Simulation summary

pristine molybdenum (110) substrate, Mo atom (bonded to 10 C, and to 3 Mo of the surface) of intact adsorbed Mo(C6H6)2, coverage 0.89 per nm² | r2SCAN on r2SCAN+rVV10 geometries (remark: partly dissociated, with a bond stretched by over 18%; at best metastable, as a reacted form is lower) | Bader charge of Mo (ground state): 0.90 e | Bader charge of Mo (with the core hole, counting its charge): 0.54 e | adsorbate's gain of Bader electrons with the core hole (which overstates the charge transfer): 1.03